First-principles data

Formula  System  Functional  Remark  Result
near-interface dangling-bond defect on a C atom bonded to three Si atoms, in SiO2 on the polar (0001)/(000-1) surfaces of 4H-SiC  0.8 Å into the 4H-SiC from interface 2, the C face, (000-1), of 4H-SiC against SiO2, total charge 0, reaction: C-F → bare C + F in a nearby bond  hybrid DFT (HSE06)  one path at one site in one model; a lower spin state wasn't relaxed; not checked against measurements  forward barrier 4.74 eV
regular Si-Si bond adjacent to the SiO2-on-relaxed-Si0.25Ge0.75(001) interface  0.7 Å into the Si0.25Ge0.75 from interface 2, total charge 0, reaction: Si-Si + H2O → Si-OH + H-Si  r2SCAN+rVV10  one path at one site in one model; the bonds that change differ from those named; the reactants have a lower arrangement; not checked against measurements  forward barrier 1.72 eV; reaction energy (final less initial state) 0.19 eV
C dangling-bond defect with three C back-bonds near the SiO2/diamond(111) interface  0.7 Å into the diamond from interface 1, total charge 0, reaction: C• + H2 → C-H + H  RPBE  one path at one site in one model; not checked against measurements  forward barrier 0.58 eV; reverse barrier 0.40 eV; reaction energy (final less initial state) 0.17 eV
non-defective Si-O bond near the SiO2-on-Ge(001) interface  1.8 Å into the amorphous SiO2 from interface 1, total charge 0, reaction: Si-O + H2 → Si-H + H-O  DFT (r2SCAN)  one path at one site in one model; may include a change elsewhere in the stack; not checked against measurements  forward barrier 2.42 eV; reverse barrier 1.21 eV; reaction energy (final less initial state) 1.22 eV
Ge dangling bond back-bonded to three Ge atoms near the GeO2/Ge(001) interface  1.5 Å into the Ge from interface 2, total charge 0, reaction: Ge-H + HF → Ge-F + H2  DFT (r2SCAN)  one path at one site in one model; the reactants have a lower arrangement; not checked against measurements  forward barrier 1.69 eV; reaction energy (final less initial state) 0.06 eV
a-La2O3/a-SiO2 interface with a nearby oxygen vacancy  5.9 Å into the amorphous SiO2 from interface 1, total charge +1, reaction: Si-H-Si → Si-Si + H on a nearby anion  hybrid DFT (HSE06)  one path at one site in one model; not checked against measurements  forward barrier 2.33 eV
Si DB with Si_2O backbonding near the HfO2/Si(001) interface  0.4 Å into the Si from interface 1, the upper (001) face of Si against HfO2, total charge 0, reaction: Si-F + H2O → Si-OH + HF  RPBE  one path at one site in one model; an end point may not be fully relaxed; more than one step, with one saddle converged; not checked against measurements  forward barrier 0.57 eV; reverse barrier 0.06 eV
a regular Si-N bond near the interface of Si3N4 on Si(001)  1.8 Å into the amorphous Si3N4 from interface 1, total charge 0, reaction: among the atoms of Si-N + H2O, a step that breaks Si-N and O-H and forms Si-O and N-H  HISS  one path at one site in one model; a more direct path may be much lower; more than one step, with one saddle converged; not checked against measurements  forward barrier 1.40 eV; reverse barrier 1.72 eV
In DB (neighbors: 2 P, 1 O) near the Al2O3/InP(001) interface (In-terminated InP)  0.5 Å into the InP from interface 1, the upper cation-terminated (001) face of InP against Al2O3, total charge -1, reaction: In-H + H in a bond of the channel → bare In + H2  HISS  one path at one site in one model; the bonds that change differ from those named; not checked against measurements  forward barrier 1.18 eV; reverse barrier 1.62 eV; reaction energy (final less initial state) -0.43 eV
a regular Zn-O bond near the interface of amorphous Al2O3 on ZnO(11-20)  0.1 Å into the ZnO from interface 1, total charge 0, reaction: Zn-O + H2 → Zn-H + H-O  hybrid DFT (HSE06)  one path at one site in one model; the reactants have a lower arrangement; not checked against measurements  forward barrier 0.16 eV; reaction energy (final less initial state) -0.26 eV
an N dangling bond (backed by two Ga and one Al) near the interface of Si3N4 on the polar faces of Al0.25Ga0.75N  0.8 Å into the Al0.25Ga0.75N from interface 2, the N face, (000-1), of Al0.25Ga0.75N against Si3N4, total charge 0, reaction: N-H + H′2 → N-H′ + HH′  hybrid DFT (HSE06)  one path at one site in one model; more than one step, with one saddle converged; not checked against measurements  forward barrier 1.92 eV; reverse barrier 1.92 eV
regular Si-N bond near the Si4O5N2/Si(001) interface  0.9 Å into the Si from interface 1, total charge 0, reaction: Si-N + H2O → Si-OH + H-N  DFT (r2SCAN)  one path at one site in one model; an end point may not be fully relaxed; not checked against measurements  forward barrier 3.72 eV; reverse barrier 2.22 eV; reaction energy (final less initial state) 1.50 eV